Simulation summary

Q: What does r²SCAN give for Al6IrBa [P4/mmm, No. 123]?
A: The N(EF) including spin-orbit coupling is 0.37 per eV per atom.

Q: What does r²SCAN give for In5Pd3Ca [Cmcm, No. 63]?
A: The real part of the dielectric constant at a wavelength of 633 nm is -8.1 and the ε″(633 nm) is 14.

Q: What does r2SCAN+rVV10 shifted to the HSE06 gap give for InK2CsBr4 [P2/m, No. 10]?
A: The n∞ is 1.79, the high-frequency relative permittivity is 3.19, the real part of the complex refractive index at 589 nm is 1.84, the long-wavelength Δn is 0.018, the birefringence at 589 nm is 0.018 and the V-number is 19.

Q: What does r2SCAN+rVV10 give for Re2Cs3NCl10 [I4/mmm, No. 139]?
A: The dNN(Re–N) is 1.80 Å, the dNN(Re–Cl) is 2.36 Å and the dNN(Cs–Cl) is 3.45 Å.

Q: What does r2SCAN+rVV10 give for the 155Gd Mössbauer resonance in InGdCl6 [C2, No. 5]?
A: The gadolinium isomer shift δIS (rel. to source in SmPd3 matrix) is 0.51 mm/s, the nuclear quadrupole coupling constant of gadolinium is 2.47 mm/s, the main component Vzz of the EFG tensor at Gd is 5.60 ×10²¹ V/m² and the gadolinium electric field gradient (EFG) asymmetry parameter is 0.29.

Task: estimate the r²SCAN result for Pa2O2Se [P-3m1, No. 164].
Answer: real part of the dielectric constant at a wavelength of 633 nm -3.3 and ε″(633 nm) 8.9

Task: estimate the r2SCAN+rVV10 result for La2SrBaSe4 [P2/m, No. 10].
Answer: Ba 5p electron count per atom (filled states) 6.0, Ba 5p-band center vs. EF (occupied states) -14.20 eV, La 5d electron count per atom (filled states) 2.1, La 4f electron count per atom (filled states) 0.2, La 4f-band center vs. EF (occupied states) -2.80 eV and Se 4p electron count per atom (filled states) 4.9

Q: What does r²SCAN give for Ga4Cu3RuY2 [P-4m2, No. 115]?
A: The spectral reflectance R(λ) at 450 nm is 52 %, the spectral reflectance R(λ) at 550 nm is 54 %, the spectral reflectance R(λ) at 633 nm is 60 % and the spectral reflectance R(λ) at 650 nm is 62 %.

Task: estimate the r²SCAN result for Pb3Th [Pm-3m, No. 221].
Answer: D(EF) 0.76 per eV per atom

Task: estimate the r²SCAN result for Mg3PN [Pnma, No. 62].
Answer: stiffness matrix element C11 186 GPa, stiffness matrix element C12 51.6 GPa, stiffness matrix element C13 35.4 GPa, stiffness matrix element C22 186 GPa, stiffness matrix element C23 58.1 GPa and stiffness matrix element C33 202 GPa

Q: What does r²SCAN give for Y2MgRuC [P4/mmm]?
A: The interband ε2 at 3 eV is 9.7 and the interband ε2 at 5 eV is 5.9.

Q: What does r²SCAN give for CdNi [Fd-3m, No. 227]?
A: The D(EF) is 0.60 per eV per atom.